- Ga2Al4P3Sb3 (P-4m2), P-4m2 configuration, 44% heteroatomic pairs: PBEsol energy relative to the P-4m2 ordering with 22% unlike pairs 0.966 meV/atom
- Hg3S2Se (I-4m2): SG4 energy relative to the P-4m2 ordering with 22% unlike pairs 0.697 meV/atom